When a short-circuited SrIrO3/KNbO3/SrIrO3 (001) capacitor with a tetragonal P4mm film and IrO2-terminated electrodes (tFE = 17 cation layers, KO-terminated, cubic perovskite SrIrO3 strained to the FE lattice, sharp interfaces, single domain) is calculated with LDA on r²SCAN+rVV10 geometries (remark: the same calculation in HSE06 missed its lab check; sensitive to spin; a band edge may be pinned at the Fermi level), the electron barrier (interface that the polarization points away from) is 0.94 eV, the electron barrier (interface that the polarization points toward) is 0.11 eV, the hole barrier (interface that the polarization points away from) is 0.57 eV and the hole barrier (interface that the polarization points toward) is 1.40 eV.

When a short-circuited NiSi2(001)/AlN(0001)/NiSi2(001) capacitor with a wurtzite film and Si-terminated electrodes (monodomain film of 8 cation layers, NiSi2 in the fluorite structure strained to match it, abrupt interfaces) is calculated with HSE06 band edges on the r²SCAN+rVV10 line-up (remark: this method missed its lab check; an electrode reconstructed), the electron barrier (interface that the polarization points away from) is 1.64 eV, the electron barrier (interface that the polarization points toward) is 2.39 eV, the hole barrier (interface that the polarization points away from) is 4.06 eV and the hole barrier (interface that the polarization points toward) is 3.31 eV.

We ran spin-polarized r²SCAN+rVV10 on geometries relaxed without spin on a short-circuited CoAl(001)/AlN(0001)/CoAl(001) capacitor with a wurtzite film and Co-terminated electrodes (idealized single-domain stack with sharp interfaces, film of 8 cation planes, its in-plane lattice imposed on CoAl (CsCl prototype)) (remark: the same calculation in HSE06 missed its lab check) and found that its electron barrier (interface that the polarization points away from) is 3.09 eV, its electron barrier (interface that the polarization points toward) is 2.56 eV, its hole barrier (interface that the polarization points away from) is 1.82 eV and its hole barrier (interface that the polarization points toward) is 2.35 eV.

When FE PbTiO3 (tetragonal, P4mm, (001) orientation) between the Co-terminated faces of two CoAl(001) electrodes shorted together (thickness 17 cation planes, terminated by PbO, CoAl in the CsCl structure strained to match the ferroelectric, abrupt junctions, single-domain state) is calculated with r²SCAN+rVV10 (remark: the same calculation in HSE06 missed its lab check; sensitive to spin; carriers spilled into the film in r2SCAN+rVV10, so barriers and fields reflect a pinned band edge, not the interface), the electron barrier (interface that the polarization points away from) is 0.63 eV, the electron barrier (interface that the polarization points toward) is -0.17 eV, the hole barrier (interface that the polarization points away from) is 1.40 eV and the hole barrier (interface that the polarization points toward) is 2.19 eV.

When a shorted capacitor of tetragonal (P4mm) PbZr0.5Ti0.5O3 (001) between Cu(001) electrodes (17 cation planes thick, ending in PbO, ordered alloy, fcc Cu strained to fit the film, single domain) is calculated with HSE06 band edges on the r²SCAN+rVV10 line-up (remark: this method missed its lab check; an interface reacted), the electron barrier (interface that the polarization points away from) is 1.29 eV, the electron barrier (interface that the polarization points toward) is 1.23 eV, the hole barrier (interface that the polarization points away from) is 2.23 eV and the hole barrier (interface that the polarization points toward) is 2.29 eV.

We ran PBEsol with a finer k-mesh on r²SCAN+rVV10 geometries on the Mo(110)/P21/c-HfO2(001)/Mo(110) heterostructure in short circuit (8 cation planes thick, clamped to the polar phase's lattice, twofold axis a along the polar phase's long axis, bcc Mo strained to fit the film, abrupt single-domain model) (remark: the same calculation in HSE06 missed its lab check) and found that its electron barrier (mean of both interfaces) is 1.09 eV and its hole barrier (mean of both interfaces) is 2.95 eV.

When a shorted capacitor of wurtzite AlN (0001) between Pt(111) electrodes (6 cation planes thick, fcc Pt strained to fit the film, abrupt single-domain model) is calculated with HSE06 band edges on the r²SCAN+rVV10 line-up (remark: this method missed its lab check; the film is so thin that its interfaces distort its middle; an electrode reconstructed), the electron barrier (interface that the polarization points away from) is 3.59 eV, the electron barrier (interface that the polarization points toward) is 3.61 eV, the hole barrier (interface that the polarization points away from) is 2.08 eV and the hole barrier (interface that the polarization points toward) is 2.06 eV.

We ran TASK on r²SCAN+rVV10 geometries on an MFM capacitor at V = 0 (film: Pca21 HfO2 (001), both electrodes: Nb (110)) (body-centred cubic Nb strained onto a film of 8 cation planes, atomically abrupt contacts, single-domain state, zero of polarisation at cubic fluorite) (remark: the same calculation in HSE06 missed its lab check) and found that its electron barrier (interface that the polarization points away from) is 1.98 eV, its electron barrier (interface that the polarization points toward) is 2.23 eV, its hole barrier (interface that the polarization points away from) is 3.89 eV and its hole barrier (interface that the polarization points toward) is 3.64 eV.

When a shorted capacitor of polar (Pca21) ZrO2 (001) between RuAl(110) electrodes (8 cation planes thick, CsCl-type RuAl strained to fit the film, abrupt single-domain model, polarization counted from cubic fluorite) is calculated with PBEsol on r²SCAN+rVV10 geometries (remark: the same calculation in HSE06 missed its lab check), the electron barrier (interface that the polarization points away from) is 1.34 eV, the electron barrier (interface that the polarization points toward) is 1.51 eV, the hole barrier (interface that the polarization points away from) is 2.50 eV and the hole barrier (interface that the polarization points toward) is 2.33 eV.

When a short-circuited TiN(111)/AlN(0001)/TiN(111) capacitor with a wurtzite film and Ti-terminated electrodes (16-cation-layer monodomain film, abrupt interfaces, NaCl-type TiN strained to match) is calculated with r²SCAN+rVV10 (remark: the same calculation in HSE06 missed its lab check; sensitive to spin), the electron barrier (interface that the polarization points away from) is 2.12 eV, the electron barrier (interface that the polarization points toward) is 2.49 eV, the hole barrier (interface that the polarization points away from) is 2.82 eV and the hole barrier (interface that the polarization points toward) is 2.44 eV.

We ran TASK on r²SCAN+rVV10 geometries on an orthorhombic (Pca2_1) ZrO2(001) ferroelectric capacitor with N-terminated WN(0001) electrodes at zero bias (film: 8 cation layers, single domain, electrodes: NiAs-type WN strained to film, interfaces: abrupt, polarization reference: cubic fluorite) (remark: the same calculation in HSE06 missed its lab check; the electrode is strained by up to 6.8%; an electrode reconstructed) and found that its electron barrier (interface that the polarization points away from) is 1.67 eV, its electron barrier (interface that the polarization points toward) is 3.48 eV, its hole barrier (interface that the polarization points away from) is 3.48 eV and its hole barrier (interface that the polarization points toward) is 1.67 eV.

When a short-circuited SrRuO3/BaTiO3/SrRuO3 (001) capacitor with a tetragonal P4mm film and SrO-terminated electrodes (TiO2-terminated film of 17 cation planes under -0.6% biaxial strain, cubic perovskite SrRuO3 electrodes coherently strained to the film, sharp interfaces, monodomain) is calculated with LDA on r²SCAN+rVV10 geometries (remark: the same calculation in HSE06 missed its lab check; sensitive to spin; a band edge may be pinned at the Fermi level), the electron barrier (interface that the polarization points away from) is 0.86 eV, the electron barrier (interface that the polarization points toward) is 0.06 eV, the hole barrier (interface that the polarization points away from) is 0.91 eV and the hole barrier (interface that the polarization points toward) is 1.71 eV.

When a shorted capacitor of polar (Pca21) Hf0.5Zr0.5O2 (001) between Mo(110) electrodes (8 cation planes thick, ordered alloy, bcc Mo strained to fit the film, abrupt single-domain model, polarization counted from cubic fluorite, with 1/2 O added for each outermost cation at its top interface, polarized away from the top interface) is calculated with PBEsol on r²SCAN+rVV10 geometries (remark: the same calculation in HSE06 missed its lab check), the electron barrier (interface that the polarization points away from) is 1.18 eV, the electron barrier (interface that the polarization points toward) is 1.16 eV, the hole barrier (interface that the polarization points away from) is 2.85 eV and the hole barrier (interface that the polarization points toward) is 2.88 eV.

When tetragonal (P4mm) PbTiO3(001) sandwiched between short-circuited V(001) electrodes (16 cation planes thick, ending in TiO2 below and PbO above, bcc V strained to fit the film, abrupt single-domain model, polarized toward the top interface) is calculated with r²SCAN+rVV10 (remark: the same calculation in HSE06 missed its lab check; the electrode is strained by up to 7.9%; carriers spilled into the film in r2SCAN+rVV10, so barriers and fields reflect a pinned band edge, not the interface), the electron barrier (interface that the polarization points away from) is -0.06 eV, the electron barrier (interface that the polarization points toward) is 0.05 eV, the hole barrier (interface that the polarization points away from) is 2.12 eV and the hole barrier (interface that the polarization points toward) is 2.01 eV.

We ran r²SCAN+rVV10 on a short-circuited TaN(111)/ZnO(0001)/TaN(111) capacitor with a wurtzite film and N-terminated electrodes (8-cation-layer monodomain film, abrupt interfaces, NaCl-type TaN strained to match) (remark: the same calculation in HSE06 missed its lab check; an electrode reconstructed; sensitive to the k-mesh; carriers spilled into the film in r2SCAN+rVV10, so barriers and fields reflect a pinned band edge, not the interface) and found that its electron barrier (interface that the polarization points away from) is -0.94 eV, its electron barrier (interface that the polarization points toward) is -0.23 eV, its hole barrier (interface that the polarization points away from) is 2.13 eV and its hole barrier (interface that the polarization points toward) is 1.42 eV.

When a short-circuited NbN(111)/Al0.67Sc0.33N(0001)/NbN(111) capacitor with a wurtzite film and Nb-terminated electrodes (film thickness 8 cation planes, less abundant cation ordered in zigzag chains, rock-salt-structured NbN strained in-plane to match the film, atomically sharp interfaces, single-domain state) is calculated with PBEsol with a finer k-mesh on r²SCAN+rVV10 geometries (remark: the same calculation in HSE06 missed its lab check; the electrode is strained by up to 5.0%; a band edge may be pinned at the Fermi level), the electron barrier (interface that the polarization points away from) is 0.75 eV, the electron barrier (interface that the polarization points toward) is 0.18 eV, the hole barrier (interface that the polarization points away from) is 1.88 eV and the hole barrier (interface that the polarization points toward) is 2.45 eV.

When an MFM capacitor at V = 0 (film: Pca21 Hf0.5Zr0.5O2 (001), both electrodes: Ni (110)) (film thickness 8 cation planes, chemically ordered alloy, face-centered cubic nickel strained in-plane to match the film, atomically sharp interfaces, single-domain state, P measured from cubic fluorite) is calculated with r²SCAN+rVV10 (remark: the same calculation in HSE06 missed its lab check), the electron barrier (interface that the polarization points away from) is 1.88 eV, the electron barrier (interface that the polarization points toward) is 2.46 eV, the hole barrier (interface that the polarization points away from) is 2.74 eV and the hole barrier (interface that the polarization points toward) is 2.16 eV.

When a shorted capacitor of polar (Pca21) Hf0.5Zr0.5O2 (111) between Pt(111) electrodes (6 cation planes thick, ordered alloy, fcc Pt strained to fit the film, abrupt single-domain model, polarization counted from cubic fluorite) is calculated with RPBE on r²SCAN+rVV10 geometries (remark: the same calculation in HSE06 missed its lab check; an electrode reconstructed), the electron barrier (interface that the polarization points away from) is 2.15 eV, the electron barrier (interface that the polarization points toward) is 2.17 eV, the hole barrier (interface that the polarization points away from) is 1.98 eV and the hole barrier (interface that the polarization points toward) is 1.96 eV.

When an MFM capacitor at V = 0 (film: Pca21 ZrO2 (001), both electrodes: Mo (110)) (body-centred cubic Mo strained onto a film of 6 cation planes, atomically abrupt contacts, single-domain state, zero of polarisation at cubic fluorite) is calculated with r²SCAN+rVV10 (remark: the same calculation in HSE06 missed its lab check; the film is so thin that its interfaces distort its middle), the electron barrier (interface that the polarization points away from) is 1.41 eV, the electron barrier (interface that the polarization points toward) is 1.30 eV, the hole barrier (interface that the polarization points away from) is 3.04 eV and the hole barrier (interface that the polarization points toward) is 3.15 eV.

When an MFM capacitor at V = 0 (film: Pca21 Hf0.5Zr0.5O2 (111), both electrodes: Ru (0001)) (6 cation planes thick, ordered alloy, hcp Ru strained to fit the film, abrupt single-domain model, polarization counted from cubic fluorite, with 1/2 O added and 1/2 H added for each outermost cation at its top interface, polarized toward the top interface) is calculated with RPBE on r²SCAN+rVV10 geometries (remark: the same calculation in HSE06 missed its lab check; the film became distorted at an interface), the electron barrier (interface that the polarization points away from) is 1.78 eV, the electron barrier (interface that the polarization points toward) is 2.37 eV, the hole barrier (interface that the polarization points away from) is 2.42 eV and the hole barrier (interface that the polarization points toward) is 1.83 eV.

We ran PBEsol with a finer k-mesh on r²SCAN+rVV10 geometries on tetragonal (P4mm) PbTiO3(001) sandwiched between short-circuited Pt(001) electrodes (13 cation planes thick, ending in PbO, fcc Pt strained to fit the film, abrupt single-domain model) (remark: the same calculation in HSE06 missed its lab check) and found that its electron barrier (interface that the polarization points away from) is 1.10 eV, its electron barrier (interface that the polarization points toward) is 0.76 eV, its hole barrier (interface that the polarization points away from) is 0.59 eV and its hole barrier (interface that the polarization points toward) is 0.93 eV.

When a short-circuited LaNiO3/KNbO3/LaNiO3 (001) capacitor with a tetragonal P4mm film and LaO-terminated electrodes (tFE = 17 cation layers, NbO2-terminated, cubic perovskite LaNiO3 strained to the FE lattice, sharp interfaces, single domain) is calculated with RPBE on r²SCAN+rVV10 geometries (remark: the same calculation in HSE06 missed its lab check; sensitive to the k-mesh; carriers spilled into the film in r2SCAN+rVV10, so barriers and fields reflect a pinned band edge, not the interface; rough, as the potential in the film isn't linear), the electron barrier (interface that the polarization points away from) is -0.35 eV, the electron barrier (interface that the polarization points toward) is -0.39 eV, the hole barrier (interface that the polarization points away from) is 1.98 eV and the hole barrier (interface that the polarization points toward) is 2.02 eV.

When a shorted capacitor of tetragonal (P4mm) PbZr0.5Ti0.5O3 (001) between NiO2-ended LaNiO3(001) electrodes (17 cation planes thick, ending in PbO, ordered alloy, cubic perovskite LaNiO3 strained to fit the film, abrupt single-domain model) is calculated with r²SCAN+rVV10 (remark: the same calculation in HSE06 missed its lab check; the electrode is strained by up to 5.1%; sensitive to spin; carriers spilled into the film in r2SCAN+rVV10, so barriers and fields reflect a pinned band edge, not the interface), the electron barrier (interface that the polarization points away from) is 3.10 eV, the electron barrier (interface that the polarization points toward) is 1.66 eV, the hole barrier (interface that the polarization points away from) is -0.28 eV and the hole barrier (interface that the polarization points toward) is 1.16 eV.

When FE BaTiO3 (tetragonal, P4mm, (001) orientation) between the Ir-terminated faces of two IrAl(001) electrodes shorted together (16 cation planes thick, ending in TiO2 below and BaO above, CsCl-type IrAl strained to fit the film, abrupt single-domain model, polarized toward the top interface) is calculated with PBEsol on r²SCAN+rVV10 geometries (remark: the same calculation in HSE06 missed its lab check; the electrode is strained by up to 6.2%; a band edge may be pinned at the Fermi level), the electron barrier (interface that the polarization points away from) is 0.24 eV, the electron barrier (interface that the polarization points toward) is 0.62 eV, the hole barrier (interface that the polarization points away from) is 1.59 eV and the hole barrier (interface that the polarization points toward) is 1.21 eV.

We ran RPBE on r²SCAN+rVV10 geometries on an MFM capacitor at V = 0 (film: Pca21 ZrO2 (001), both electrodes: W (110)) (body-centred cubic W strained onto a film of 8 cation planes, atomically abrupt contacts, single-domain state, zero of polarisation at cubic fluorite) (remark: the same calculation in HSE06 missed its lab check) and found that its electron barrier (interface that the polarization points away from) is 1.45 eV, its electron barrier (interface that the polarization points toward) is 1.58 eV, its hole barrier (interface that the polarization points away from) is 2.50 eV and its hole barrier (interface that the polarization points toward) is 2.38 eV.

When a shorted capacitor of tetragonal (P4mm) PbTiO3 (001) between SrO-ended SrRuO3(001) electrodes (17 cation planes thick, ending in TiO2, cubic perovskite SrRuO3 strained to fit the film, abrupt single-domain model) is calculated with LDA on r²SCAN+rVV10 geometries (remark: the same calculation in HSE06 missed its lab check; sensitive to spin; carriers spilled into the film in r2SCAN+rVV10, so barriers and fields reflect a pinned band edge, not the interface), the electron barrier (interface that the polarization points away from) is 1.08 eV, the electron barrier (interface that the polarization points toward) is -0.18 eV, the hole barrier (interface that the polarization points away from) is 0.44 eV and the hole barrier (interface that the polarization points toward) is 1.70 eV.

When a slab of hexagonal wurtzite Al0.75Sc0.25N(0001) in contact on both sides with the Ti-terminated surface of short-circuited TiB2(0001) electrodes (abrupt-interface single-domain slab with 8 cation planes, minority cations forming ordered zigzag chains, film lattice imposed in plane on AlB2-type TiB2) is calculated with LDA on r²SCAN+rVV10 geometries (remark: the same calculation in HSE06 missed its lab check; the electrode is strained by up to 6.8%), the electron barrier (interface that the polarization points away from) is 0.96 eV, the electron barrier (interface that the polarization points toward) is 1.32 eV, the hole barrier (interface that the polarization points away from) is 2.64 eV and the hole barrier (interface that the polarization points toward) is 2.28 eV.

When a zero-bias (short-circuit) capacitor with W(110) contacts on both faces of a P42/nmc HfO2(100) layer (8 cation planes thick, clamped to the polar phase's lattice, pseudocubic indices, fourfold axis in the plane along the polar phase's long axis, bcc W strained to fit the film, abrupt single-domain model) is calculated with LDA on r²SCAN+rVV10 geometries (remark: the same calculation in HSE06 missed its lab check), the electron barrier (mean of both interfaces) is 1.06 eV and the hole barrier (mean of both interfaces) is 3.37 eV.

When a short-circuited metal-insulator-metal stack (metal: Ag(111), insulator: wurtzite GaN(0001)) (8 cation layers thick, fcc Ag strained to match the film, abrupt interfaces, single domain) is calculated with PBEsol with a finer k-mesh on r²SCAN+rVV10 geometries (remark: the same calculation in HSE06 missed its lab check; in GaN, electron barriers came out too high and hole barriers too low), the electron barrier (interface that the polarization points away from) is 1.50 eV, the electron barrier (interface that the polarization points toward) is 0.71 eV, the hole barrier (interface that the polarization points away from) is 0.45 eV and the hole barrier (interface that the polarization points toward) is 1.24 eV.

We ran PBEsol with a finer k-mesh on r²SCAN+rVV10 geometries on a short-circuited metal-insulator-metal stack (metal: Al(111), insulator: wurtzite Al0.67Sc0.33N(0001)) (8 cation planes thick, ordered alloy with zigzag chains of the rarer cation, fcc Al strained to fit the film, abrupt single-domain model, with 2/3 N added for each outermost cation at its top interface, polarized away from the top interface) (remark: the same calculation in HSE06 missed its lab check; an electrode reconstructed) and found that its electron barrier (interface that the polarization points away from) is 0.73 eV, its electron barrier (interface that the polarization points toward) is 0.80 eV, its hole barrier (interface that the polarization points away from) is 2.07 eV and its hole barrier (interface that the polarization points toward) is 2.00 eV.

We ran LDA on r²SCAN+rVV10 geometries on a shorted capacitor of wurtzite Al0.67Sc0.33N (0001) between Al-ended RhAl(001) electrodes (8 cation planes thick, ordered alloy with zigzag chains of the rarer cation, CsCl-type RhAl strained to fit the film, abrupt single-domain model) (remark: the same calculation in HSE06 missed its lab check; the electrode is strained by up to 5.3%; a band edge may be pinned at the Fermi level) and found that its electron barrier (interface that the polarization points away from) is 0.19 eV, its electron barrier (interface that the polarization points toward) is 1.18 eV, its hole barrier (interface that the polarization points away from) is 2.71 eV and its hole barrier (interface that the polarization points toward) is 1.72 eV.

We ran HSE06 band edges on the r²SCAN+rVV10 line-up on ferroelectric orthorhombic (Pca2_1) ZrO2(001) sandwiched between IrAl(110) electrodes under short-circuit conditions (film: 8 cation layers, single domain, electrodes: CsCl-type IrAl strained to film, interfaces: abrupt, polarization reference: cubic fluorite) (remark: this method missed its lab check; sensitive to the k-mesh) and found that its electron barrier (interface that the polarization points away from) is 2.36 eV, its electron barrier (interface that the polarization points toward) is 2.47 eV, its hole barrier (interface that the polarization points away from) is 3.20 eV and its hole barrier (interface that the polarization points toward) is 3.09 eV.